DFT results

Task: estimate the transition-state theory on rev-vdW-DF2//r²SCAN+rVV10 result for MoCl5 adsorbed on a full inhibitor layer of (3-aminopropyl)triethoxysilane (bound by APTES + H* → SiC7H18NO2* + C2H6O; 1.4 per nm²), less one molecule per cell, on OH-terminated amorphous SiO<sub>2</sub> (4.1 OH nm⁻²) (1.45 nm² periodic slab model) (remark: not checked against measurements; one patch of a glass that a learned potential made; the slab has a lower form; with estimated vibrations).
Answer: E<sub>a</sub>(molecular desorption, 400 °C) in the Arrhenius rate law 1.26 eV, log10 of the first-order rate constant for molecular desorption in s⁻¹ at 250 °C 5.8, log10 of the first-order rate constant for molecular desorption in s⁻¹ at 400 °C 8.5 and log10 of the first-order rate constant for molecular desorption in s⁻¹ at 550 °C 10.2

Q: What does transition-state theory on r²SCAN+rVV10 give for H2O adsorbed on a full inhibitor layer of hexamethyldisilazane (bound by SiMe3(NHSiMe3) + H* → SiC3H9* + SiC3H11N; 2.5 per nm²) on OH-terminated amorphous HfO<sub>2</sub> (6.7 OH nm⁻²) (1.19 nm² periodic slab model) (remark: this method missed its lab check on layers' densities and losses; one patch of a glass that a learned potential made)?
A: The E<sub>a</sub>(molecular desorption, 250 °C) in the Arrhenius rate law is 0.91 eV, the log10 of the attempt frequency for molecular desorption in s⁻¹ at 250 °C is 16.5, the log10 of the first-order rate constant for molecular desorption in s⁻¹ at 150 °C is 5.7, the log10 of the first-order rate constant for molecular desorption in s⁻¹ at 250 °C is 7.8, the log10 of the first-order rate constant for molecular desorption in s⁻¹ at 350 °C is 9.2 and the log10 of the first-order rate constant for molecular desorption in s⁻¹ at 450 °C is 10.2.

Q: What does transition-state theory on optB88-vdW//r²SCAN+rVV10 give for tricarbonyl(cycloheptatriene)molybdenum adsorbed on a full inhibitor layer of trimethoxy(propyl)silane (bound by Si(nPr)(OMe)3 → SiC5H13O2* + CH2O* + ½ H2; 2.0 per nm²) on bare W(110) surface (1.48 nm² periodic slab model) (remark: not checked against measurements; with estimated vibrations)?
A: The E<sub>a</sub>(molecular desorption, 250 °C) in the Arrhenius rate law is 0.96 eV, the log10 of the first-order rate constant for molecular desorption in s⁻¹ at 150 °C is 6.5, the log10 of the first-order rate constant for molecular desorption in s⁻¹ at 250 °C is 8.7 and the log10 of the first-order rate constant for molecular desorption in s⁻¹ at 350 °C is 10.1.

Task: estimate the transition-state theory on r²SCAN+rVV10 result for tetrakis(dimethylamido)titanium adsorbed on a full inhibitor layer of acetylacetone (enol) (bound by Hacac → C5H7O2* + ½ H2; 2.5 per nm²) on bare Ru(0001) surface (1.57 nm² periodic slab model) (remark: not checked against measurements; with estimated vibrations).
Answer: E<sub>a</sub>(molecular desorption, 250 °C) in the Arrhenius rate law 0.81 eV, log10 of the attempt frequency for molecular desorption in s⁻¹ at 250 °C 18.8, log10 of the first-order rate constant for molecular desorption in s⁻¹ at 150 °C 9.2, log10 of the first-order rate constant for molecular desorption in s⁻¹ at 250 °C 11.1 and log10 of the first-order rate constant for molecular desorption in s⁻¹ at 350 °C 12.3